formula, space group, case, functional, remark, result
gas-phase elimination of an atomic chlorine anion from MgHCl⁻ to leave MgH, -, -, ωB97M-V//ωB97X-D3(BJ), not checked against measurements, dissociation energy D_0 1.77 eV
SiC, P6₃mc, "substitutional Ti on the Si site at the C core of the basal 90° Shockley partial dislocation, 4H polytype, Burgers vector 1/3⟨1-100⟩, line along ⟨11-20⟩, glide plane (0001), core structure: glide set, with the double-period reconstruction, one defect per 12.3 Å of line", DFT (r2SCAN), -, "nearest-neighbor distance of Ti in bulk, q = 0 2 Å; q_Löwdin(Ti), bulk, defect charge 0 1.18 e; V_rel in bulk (charge state 0) 5.3 Å³"
amorphous SiO₂ with 4.1×10¹⁴ OH/cm², -, "H2O adsorbed on a full inhibitor layer of 2,2,6,6-tetramethyl-3,5-heptanedione (enol) (bound by Hthd + OH* → C11H19O2* + H2O; 1.4 per nm²), 1.45 nm² periodic slab model", transition-state theory on r²SCAN+rVV10, this method missed its lab check on layers' densities and losses; one patch of a glass that a learned potential made; the reference surface relaxed to a lower form; the slab has a lower form, Arrhenius activation energy of molecular desorption at 250 °C 0.39 eV; log10 of the desorption prefactor of the molecularly adsorbed species in s⁻¹ at 250 °C 15.4; log10 of the first-order rate constant for molecular desorption in s⁻¹ at 150 °C 10.7; log10 of the first-order rate constant for molecular desorption in s⁻¹ at 250 °C 11.6; log10 of the first-order rate constant for molecular desorption in s⁻¹ at 350 °C 12.2; log10 of the first-order rate constant for molecular desorption in s⁻¹ at 450 °C 12.6
"β-Si₃N₄ (0001) surface with NH₂ and NH densities of 6.0 and 6.0 nm⁻², respectively", -, "reaction N-SiH3* + NH3 → N-SiH2(NH2)* + H2 (co-reactant's ligand exchange; following N-H* + SiH3(NiPr2) → N-SiH3* + HNiPr2; the grafted Si is bonded to one NH of the surface), 1.50 nm² simulation cell", transition-state theory on ωB97M-V//r²SCAN+rVV10, r2SCAN+rVV10 missed its lab check on barriers, log10 of the rate constant in s⁻¹ from the adsorbed state at 300 °C -3.2; log10 of the rate constant in s⁻¹ from the adsorbed state at 400 °C -1.3
zinc-blende-structured Ga₀.₇₅Sc₀.₂₅N with 4.17 compensating cation vacancies per 100 cation sites and 4.17 compensating N vacancies per 100 N sites, -, "0 GPa, Ga₃₄Sc₁₂N₄₆ quasirandom supercell, single configuration", r²SCAN+rVV10, not checked against measurements, relative energy with respect to the wurtzite phase 85.5 meV per formula unit
interstitial H in amorphous Ga-Zn oxide (Ga:Zn = 2:1), -, "168-atom sample no. 8, Fermi level at the conduction band minimum, against ½H2", DD-PBE0, a learned potential made the glass; not checked against measurements; includes a lasting rearrangement of the glass, formation energy of the charge -1 defect at its most stable site as an OH group with two electrons trapped alongside -0.57 eV
Na-In co-doped wurtzite ZnO with 4.17% Na and 4.17% In on the cation sites, -, "0 GPa, Zn₄₄Na₂In₂O₄₈ quasirandom supercell, single configuration, one polar domain", r²SCAN+rVV10, not checked against measurements, "piezoelectric tensor component e33 1.42 C/m2; piezoelectric tensor component e31 -0.67 C/m2; piezoelectric tensor component e15 -0.52 C/m2; e31,f piezoelectric coefficient of a substrate-clamped film -1.48 C/m2"
the gas-phase ligand exchange ScCp2Cl + AlH3 → ScHCp2 + AlH2Cl, -, -, ωB97X-D3(BJ), -, 298 K reaction entropy at 1 bar 11.6 J/(mol K); change in zero-point energy on reaction -0.6 kJ/mol
free-standing (01-11) film of 6 cation layers cut from hexagonal (P-3m1) La2O3, -, "indices based on a 3.9 × 3.9 × 6.1 Å unit cell, 2×1 supercell, coverage of 3 HCl per 55 Å² on each side", one-shot HSE06 on r²SCAN+rVV10 orbitals and geometries, not checked against measurements, "surface energy (mean of both faces, relative to the crystal and free HCl at 0 K) -0.9 J/m2; energy relative to the bulk hexagonal (P-3m1) phase and free HCl at 0 K -242.1 meV per cation; adsorption energy per HCl relative to the bare film (negative if favorable) -1.735 eV"
Au, Fm3̄m, "free-standing wire, 1.33 nm across and running along [110],, periodic cell of 23 atoms, current parallel to the wire, at 300 K", PBEsol + non-self-consistent spin-orbit coupling on rescaled r²SCAN geometries, not checked against measurements, "ballistic Landauer conductance 15.9 G₀; conductance per unit cross-section in the ballistic limit 0.910 ×10¹⁵ S/m²; (G_bal/A)/(G_bal/A)_bulk 0.993; conductivity ratio σ/σ_bulk assuming equal, constant relaxation times 0.881"
clean W(110) surface, -, "F atom (bonded to 3 W of the surface; one of 2 alike) of reacted SF6 (split into FS (on W) and 5 × F (on W)), surface coverage 0.88 nm⁻²", r²SCAN ΔSCF on r²SCAN+rVV10 geometries, not checked against measurements; other products may be lower, "F 1s CLS vs. S-bonded F in gas-phase SF₆ (WF of the adsorbate-free surface added) -5.33 eV; F 1s BE shift, initial-state part (adsorbate-free surface WF added, reference: F bonded to S in gas-phase SF₆) -0.93 eV; F 1s final-state shift (screening part only) vs. S-bonded F in SF₆(g), after adding the adsorbate-free surface work function -4.40 eV"
TaP, I4₁md, "freestanding (100) thin film (t = 1.16 nm), 7 monolayers, 300 K, transport along [010]", PBEsol on rescaled r²SCAN geometries, not checked against measurements, ballistic conductance per unit width at E − E_F = -0.2 eV 4.59 G₀/nm; ballistic conductance per unit width at E − E_F = -0.1 eV 4.21 G₀/nm; ballistic conductance per unit width at E − E_F = +0.1 eV 3.68 G₀/nm; ballistic conductance per unit width at E − E_F = +0.2 eV 3.23 G₀/nm
the gas-phase silylation SiH(N(CH3)2)3 + SiH4 → CH3N(CH3)SiH(SiH3)N(CH3)CH3 + HN(CH3)2, -, -, transition-state theory with Eckart tunneling on r²SCAN-D4//ωB97X-D3(BJ), not checked against measurements, log10 of the high-pressure-limit rate constant (cm³ molecule⁻¹ s⁻¹) at 100 °C -38.7; log10 of the high-pressure-limit rate constant (cm³ molecule⁻¹ s⁻¹) at 200 °C -33.4; log10 of the high-pressure-limit rate constant (cm³ molecule⁻¹ s⁻¹) at 300 °C -29.8; log10 of the high-pressure-limit rate constant (cm³ molecule⁻¹ s⁻¹) at 400 °C -27.3
"HNMe2 adsorbed on hydroxylated wurtzite ZnO(10-10), with 3.0 terminal OH, 3.0 bridging OH and 3.0 H2O per nm²", -, molecularly adsorbed at 0.75 per nm², rev-vdW-DF2//r²SCAN+rVV10, not checked against measurements, binding energy to the surface (negative if bound) -0.70 eV
Cu(111) clean surface, -, "reaction Cl* + SiMe3* → SiMe3Cl (ligand's removal by a reducing agent's fragment; following SiMe3Cl → SiMe3* + Cl*; the grafted Si is bonded to three Cu of the surface), 0.88 nm² simulation cell", rev-vdW-DF2//r²SCAN+rVV10, not checked against measurements, activation energy barrier (E_a) 1.19 eV; reverse barrier height with respect to the products in their adsorbed state 1.01 eV
WSi₂, I4/mmm, "silver diffusion by exchange with a vacancy, substitutional on the W site, paired with V_W", PBEsol on r²SCAN geometries, not checked against measurements; may not be converged with the cell's size, "E_b(solute–vacancy), with E_b > 0 for attraction 0.38 eV"
surface site with coordination number 5 on α-AlF₃(011̄2), -, "reaction Al* + 3 F* + 2 SiBr4(g) → Al vacancy + AlFBr2(g) + 2 SiFBr3(g) at a top Al atom (originally bonded to 5 F), in-plane supercell area: 1.92 nm2", rev-vdW-DF2//r²SCAN+rVV10, r2SCAN+rVV10 missed its lab check on which materials etch, energy of the overall reaction per atom removed 4.29 eV
exit-channel complex of the gas-phase RuCl₄ + AlH₃ → RuHCl₃ + AlH₂Cl ligand exchange, -, singlet state, ωB97X-D3(BJ), -, length of the additional Ru-Al bond between the two reactants 2.60 Å; Ru–Al Mayer BO (additional inter-reactant bond) 0.43; length of the additional Ru-H bond between the two reactants 1.57 Å; Ru–H Mayer BO (additional inter-reactant bond) 0.71; length of the additional Cl-Al bond between the two reactants 2.17 Å; Cl–Al Mayer BO (additional inter-reactant bond) 0.82
"N₂H₄/RuAl(110), clean surface", -, molecularly adsorbed at 1.00 per nm², RPBE, -, shortest N-Ru bond length between adsorbate and surface 2.27 Å
the reaction Rh(Me-amd)(CO)2(g) + 5/2 O3(g) → Rh(s) + CH3NC(CH3)NCH2(g) + 2 CO2(g) + 5/2 O2(g) + 1/2 H2O(g), -, "Me-amd: N,N'-dimethylacetamidinate", r²SCAN+rVV10//rev-vdW-DF2, "this method missed its lab check, putting depositions too far uphill", "electronic energy change of the reaction, ΔE -9.53 eV; Δ_rG at 200 °C, p_i = 1 bar for every gas -11.09 eV; Δ_rG at 300 °C, p_i = 1 bar for every gas -11.41 eV; Δ_rG at 400 °C, p_i = 1 bar for every gas -11.73 eV"
gas-phase dipolar dissociation e⁻ + HfI → Hf⁺ + I⁻ + e⁻, -, -, B2GP-PLYP-D3(BJ)//ωB97X-D3(BJ), not checked against measurements; spin-contaminated; an atom's spin-orbit lowering may be too small, thermochemical reaction threshold ΔE(0 K) 7.14 eV
gaseous MoOCl(NEtMe), -, name: chloro(ethylmethylamido)oxomolybdenum, binary-encounter-Bethe (BEB) theory on Hartree-Fock orbitals with an ωB97M-V threshold, not checked against measurements; its ionization threshold is unsure; Hartree-Fock's electronic state may differ from DFT's; a ground state's spin is unsure, peak value of the total electron ionisation cross-section Q_ion 18.1 Å²; energy of the electron-impact ionisation cross-section maximum 80 eV
"amorphous multicomponent oxide with In, Ga and Zn cations in a mole ratio of 3:2:1", -, "O atom (bonded to 2 In, 1 Ga and 1 Zn at 1.91 to 2.18 Å), defect-free quenched configuration #2", HSE06 on r²SCAN geometries, such values missed their lab check; a learned potential made the glass, ¹⁷O QCC (C_Q) -2.34 MHz
the gas-phase dissociative electron attachment e⁻ + HfCl3(NiPr2) → HfCl3⁻ + NiPr2, -, -, PBE0-D3(BJ)//ωB97X-D3(BJ), not checked against measurements, thermochemical reaction threshold ΔE(0 K) 3.01 eV
"thermal atomic layer deposition of Mo on Mo(110) using Mo(CH₂CHCHCH₂)₃, HI and H₂, pulsed in that order", -, "doses: 10 Pa for 2 s then 100 Pa for 10 s then 100 Pa for 10 s, with 5 s purges", a mean-field microkinetic model on RPBE//rev-vdW-DF2 (worse than guessing on published processes), "this model missed its lab check; the precursor already loosens a ligand as it lands; the model has no sink for the precursor's carbon, so any that stays limits growth; no growth of Mo, with solid C favoured; that may be false, as this functional puts deposition too far uphill", net Mo GPC at 200 °C 0.00 atoms/nm²; net Mo GPC at 300 °C 0.00 atoms/nm²; net Mo GPC at 400 °C 0.015 atoms/nm²
tetragonal BaTiO₃, P4mm, molybdenum substituting for barium (Mo_Ba), DFT (r2SCAN), the perfect host is probably unstable at 0 K; the spin is unsure, "unpaired-electron count n_unp at a net charge of +4 0.0; unpaired-electron count n_unp at a net charge of +3 1; unpaired-electron count n_unp at a net charge of +2 2; local magnetic moment on the Mo atom in charge state +3, within its PAW sphere 0.86 μB; local magnetic moment on the Mo atom in charge state +2, within its PAW sphere 1.68 μB"
gas-phase GeFCl fragmenting into GeF and atomic chlorine, -, -, B2GP-PLYP-D3(BJ)//ωB97X-D3(BJ), not checked against measurements, energy required to break the bond at T = 0 K 4.19 eV
amorphous InGaZnO4 (cooled at 3 K/ps), -, "Zn atom (bonded to 4 O; 2.99 Å from the defect) at interstitial H (charge +1; as a hydroxyl; nearest metals Zn at 2.3 Å, Ga at 2.4 Å, In at 2.5 Å, In at 2.8 Å and Zn at 3.0 Å)", DFT (r2SCAN), such values missed their lab check; a learned potential made the glass; includes a lasting rearrangement of the glass, ⁶⁷Zn quadrupolar coupling constant C_Q 21.5 MHz; asymmetry parameter η of the electric field gradient tensor 0.07
formation of one Zn adatom and one surface-bound acac ligand from Zn(acac) adsorbed on Ni(111), -, acac: acetylacetonate, optB88-vdW//rev-vdW-DF2, the same calculation in rev-vdW-DF2 missed its lab check, activation barrier relative to the adsorbed reactant 0.52 eV
TiN, Fm-3m, Li on Ti's site, PBEsol on r²SCAN geometries, not checked against measurements, solution energy of Li relative to bulk Li and bulk Ti 1.60 eV
bare Pt(111), -, "reaction SiMe3(NMe2) → SiMe3* + NMe2* (SiMe3(NMe2) = (dimethylamino)trimethylsilane), 1.07 nm² cell, gas at 10 Pa", transition-state theory on optB88-vdW//r²SCAN+rVV10, r2SCAN+rVV10 missed its lab check on sticking probabilities; its electronic state is in doubt; with estimated vibrations, log10(k/s⁻¹) from the adsorbed state at 250 °C 2.5
oxygen vacancy in amorphous In–Ga–Zn–O (In:Ga:Zn = 4:2:3), -, mean across samples, DFT (r2SCAN), a learned potential made the glass; not checked against measurements, "activation energy for long-range migration out of the deepest trap site, charge +2 1.36 eV"